We ran GGA-PBEsol on Na₂PdCrF₇ (Imma) (remark: doubtful: a missing or small moment may come from starting with too little spin, or none) and found that its magnetic moment is 0.09 μ_B/atom. When a neutral vacant Pd site (VPd) (next to 10 Cu and 2 Pd) in Pd₃Cu₅ (Cmmm) (32-atom cell, Cu-rich) is calculated with MACE-MPA-0 (machine-learned potential), the defect formation enthalpy ΔHf is 1.19 eV. We ran GGA-PBEsol on a neutral vacant B site (VB) in CaPt₂B₂C (I4/mmm) (30-atom cell) and found that its density of states within about 0.4 eV of the Fermi energy is 0.225 states/eV per atom. When Li₂HgSnS₃Te (Cm) is calculated with GGA-PBEsol, the E_f is -0.66 eV per atom. When a neutral vacant Ni site (VNi) in Co₅NiCu₂ (Pmm2) (32-atom cell, from the pure elements) is calculated with SevenNet-l3i5 (machine-learned potential), the defect formation enthalpy ΔHf is 1.31 eV. We ran r2SCAN meta-GGA on Ge substituting for Al in NbAuAl (P-6m2) (1 in 12) and found that its unit-cell parameter a is 4.394 Å, its lattice parameter c is 3.023 Å, its mean dopant–neighbour distance over the 3 closest atoms is 2.583 Å and its relative change in volume per atom is -0.102 %. When a neutral vacant Cu site (VCu) (next to 3 Bi, 2 Cu and 3 Sn) in Au₂Cu₄Sn₅Bi (P3m1) (36-atom cell, from the pure elements) is calculated with GGA-PBEsol, the defect formation enthalpy ΔHf is 0.18 eV. We ran LDA+U on a neutral vacant O site (Va_{O}) (3-fold site) in VNbO₄ (C2/c) (24-atom cell) (remark: doubtful) and found that its calculated largest Eg near the Fermi energy is 0.312 eV.